| Compound | Symmetry | Case | Method | Remark | Maximum zone-center phonon frequency (no LO-TO splitting) [1/cm] |
|---|---|---|---|---|---|
| GaRh | No. 221 | constrained to the CoGa lattice | PBEsol | without LO-TO splitting | 282 |
| NbNi₈V₃ | No. 71 | - | CHGNet 0.3.0 (machine-learned potential) | without LO-TO splitting | 245 |
| MoS₄Ti | No. 160 | - | HSE06+D3(BJ) | without LO-TO splitting | 489 |
| Ga2Al5P4Sb3 | R3m | +1.5% biaxial strain in the (11-20) plane | r2SCAN | without LO-TO splitting | 435 |